[ωB97M(2)//PBE0-D3(BJ)] the gas-phase reaction Sb(OiPr)3 → Sb(OiPr)2 + OiPr (remark: not checked against measurements): bond dissociation enthalpy at 298 K = 333.7 kJ/mol
[r2SCAN meta-GGA] Mg-doped monoclinic ZrO₂ (P21/c) with Mg on 3.12% of cation sites and charge-compensating vacancies on 1.56% of O sites, ε_xx = ε_yy = +2% referred to the polar phase's (001) plane, this phase's own lowest-energy orientation, one SQS realization, Zr₃₁MgO₆₃ (remark: not checked against measurements): energy relative to the polar Pca21 film = -79.5 meV per formula unit
[B3LYP-D4/C-PCM] intermediate in the aqueous cleavage of the Ge-O bond of GeH2(SiH3)-OH (a cluster model of SiGe) by H2O2 (keeping its O-O bond), 3 further explicit waters, etchant at 1 mol/L, associative path; at this point: adduct: Ge-O distance (bond to the leaving group) = 2.006 Å
[r2SCAN meta-GGA] a-In-Ga-O (cation ratio In:Ga = 1:1), O atom (bonded to 1 In and 2 Ga; 3.74 Å from the defect) at an O vacancy (charge +2; the missing O was bonded to 4 In; nearest metals In at 2.1 Å, In at 2.2 Å, In at 2.5 Å, In at 2.7 Å and Ga at 3.7 Å) (remark: such values missed their lab check; a learned potential made the glass): quadrupole coupling C_Q of ¹⁷O = 4.45 MHz, field-gradient asymmetry η = 0.60